## cubic Pt [Fm-3m], step along [010] on the (100) surface, obtained from the unreconstructed stepped (401) surface with single-layer steps and 7.8 Å terraces
DFT (PBEsol) results
remark: the same calculation in r2SCAN+rVV10 missed its lab check
step energy per repeat unit along the edge: 258 meV
E_step per unit length: 65.9 meV/Å

## cubic Ni [Fm-3m], B step (close-packed, with a triangular microfacet) on the (111) surface, obtained from the unreconstructed stepped (553) surface with single-layer steps and 9.2 Å terraces
r²SCAN+rVV10 on rescaled PBEsol geometries results
remark: this method missed its lab check
step energy per repeat unit along the edge: 422 meV
E_step per unit length: 172.1 meV/Å